{"formula": "Ta3Au4", "sg": "I4/mmm", "case": "face: (0 0 1)", "xc": "DFT (r2SCAN)", "surface energy of the most stable (001) termination [J/m^2]": 1.16}